{"formula": "Ba2 Se1 Te1 (11-20) surface", "sg": "R-3m", "case": "9.5 Å film", "xc": "HSE", "electron affinity (EA) [eV]": 1.96}
{"formula": "S1 Sn5 Te4 (11-20) surface", "sg": "R-3m", "case": "4.4 Å film", "xc": "r²SCAN", "electron affinity (EA) [eV]": 3.66}